Formula  Symmetry  Method  Result
PbBi<sub>2</sub>O<sub>4</sub>  Cmcm  QSGW with the vertex  fundamental gap from vertex-corrected quasiparticle self-consistent GW 2.97 eV; smallest direct gap in vertex-corrected quasiparticle self-consistent GW 3.39 eV
sodium niobium oxide (NaNbO<sub>3</sub>)  P2/c  DFT-r2SCAN  total magnetic moment per atom 0.00 μB/atom